Computed values

the niobium vanadium antimonide Nb$_2$VSb (Ama2) was studied in r²SCAN, where its stiffness coefficient c$_{44}$ equals 120 GPa, its stiffness coefficient c$_{55}$ equals 67.8 GPa and its stiffness coefficient c$_{66}$ equals 68.3 GPa.

SrCaBi$_3$ intermetallic (Pnna) was studied in r2SCAN+rVV10, where its stiffness coefficient c$_{11}$ equals 74.1 GPa, its stiffness coefficient c$_{12}$ equals 30.8 GPa, its stiffness coefficient c$_{13}$ equals 25.5 GPa, its stiffness coefficient c$_{22}$ equals 58.0 GPa, its stiffness coefficient c$_{23}$ equals 29.3 GPa and its stiffness coefficient c$_{33}$ equals 65.2 GPa.

C$_8$H$_5$NO$_6$ (C2/c) was studied in r2SCAN+rVV10, where its stiffness coefficient c$_{44}$ equals 6.1 GPa, its stiffness coefficient c$_{55}$ equals 22.0 GPa, its stiffness coefficient c$_{66}$ equals 12.4 GPa, its stiffness coefficient c$_{15}$ equals -18.1 GPa, its stiffness coefficient c$_{25}$ equals -2.0 GPa and its stiffness coefficient c$_{35}$ equals -10.7 GPa.

WMn2P12 (C2/c) was studied in r²SCAN, where its stiffness coefficient c$_{46}$ equals 14.5 GPa.

Within r2SCAN+U, the cobalt chromium oxide CoCrO$_4$ (Cmcm) is found to have a stiffness coefficient c$_{11}$ of 219 GPa, a stiffness coefficient c$_{12}$ of 59.3 GPa, a stiffness coefficient c$_{13}$ of 64.9 GPa, a stiffness coefficient c$_{22}$ of 121 GPa, a stiffness coefficient c$_{23}$ of 34.3 GPa and a stiffness coefficient c$_{33}$ of 107 GPa.

Within r²SCAN, Sc$_2$Co$_2$Al intermetallic (Immm) is found to have a stiffness coefficient c$_{11}$ of 174 GPa, a stiffness coefficient c$_{12}$ of 80.1 GPa, a stiffness coefficient c$_{13}$ of 89.5 GPa, a stiffness coefficient c$_{22}$ of 221 GPa, a stiffness coefficient c$_{23}$ of 60.2 GPa and a stiffness coefficient c$_{33}$ of 165 GPa.

Within r2SCAN+rVV10, Hg$_3$TeS$_2$ (Cc) is found to have a stiffness coefficient c$_{44}$ of 11.9 GPa, a stiffness coefficient c$_{55}$ of 10.9 GPa, a stiffness coefficient c$_{66}$ of 16.0 GPa, a stiffness coefficient c$_{15}$ of 6.0 GPa, a stiffness coefficient c$_{25}$ of -5.6 GPa and a stiffness coefficient c$_{35}$ of -1.0 GPa.

Within r²SCAN, L10 PdHg is found to have a stiffness coefficient c$_{11}$ of 178 GPa, a stiffness coefficient c$_{12}$ of 94.6 GPa, a stiffness coefficient c$_{13}$ of 117 GPa, a stiffness coefficient c$_{33}$ of 160 GPa, a stiffness coefficient c$_{44}$ of 50.7 GPa and a stiffness coefficient c$_{66}$ of 29.8 GPa.

MgGa$_2$Al$_2$ intermetallic (I4/mmm) was studied in r²SCAN, where its stiffness coefficient c$_{11}$ equals 82.8 GPa, its stiffness coefficient c$_{12}$ equals 78.8 GPa, its stiffness coefficient c$_{13}$ equals 28.1 GPa, its stiffness coefficient c$_{33}$ equals 187 GPa, its stiffness coefficient c$_{44}$ equals 31.2 GPa and its stiffness coefficient c$_{66}$ equals 8.3 GPa.

Within r²SCAN, YbO(OH) (P21/m) is found to have a stiffness coefficient c$_{11}$ of 208 GPa, a stiffness coefficient c$_{12}$ of 83.4 GPa, a stiffness coefficient c$_{13}$ of 92.7 GPa, a stiffness coefficient c$_{22}$ of 204 GPa, a stiffness coefficient c$_{23}$ of 60.6 GPa and a stiffness coefficient c$_{33}$ of 218 GPa.

Within r²SCAN, PrRhC2 (Amm2) is found to have a stiffness coefficient c$_{44}$ of 105 GPa, a stiffness coefficient c$_{55}$ of 58.2 GPa and a stiffness coefficient c$_{66}$ of 66.4 GPa.

La$_3$Mg$_7$Rh$_4$ intermetallic (C2/m) was studied in r²SCAN, where its stiffness coefficient c$_{44}$ equals 36.8 GPa, its stiffness coefficient c$_{55}$ equals 22.4 GPa, its stiffness coefficient c$_{66}$ equals 23.5 GPa, its stiffness coefficient c$_{15}$ equals -1.3 GPa, its stiffness coefficient c$_{25}$ equals 1.4 GPa and its stiffness coefficient c$_{35}$ equals -2.7 GPa.

TaMoPd$_4$ intermetallic (Pmmm) was studied in r²SCAN, where its stiffness coefficient c$_{11}$ equals 360 GPa, its stiffness coefficient c$_{12}$ equals 206 GPa, its stiffness coefficient c$_{13}$ equals 115 GPa, its stiffness coefficient c$_{22}$ equals 322 GPa, its stiffness coefficient c$_{23}$ equals 191 GPa and its stiffness coefficient c$_{33}$ equals 393 GPa.

the barium magnesium molybdenum oxide Ba$_3$MgMo$_2$O$_9$ (C2) was studied in r2SCAN+U, where its stiffness coefficient c$_{46}$ equals -6.8 GPa.

Within r²SCAN, the titanium niobium germanide Ti$_3$Nb$_3$Ge$_4$ (Amm2) is found to have a stiffness coefficient c$_{44}$ of 85.1 GPa, a stiffness coefficient c$_{55}$ of 107 GPa and a stiffness coefficient c$_{66}$ of 111 GPa.

Within r²SCAN, the holmium molybdenum boride HoMoB$_4$ (Pbam) is found to have a stiffness coefficient c$_{44}$ of 213 GPa, a stiffness coefficient c$_{55}$ of 210 GPa and a stiffness coefficient c$_{66}$ of 219 GPa.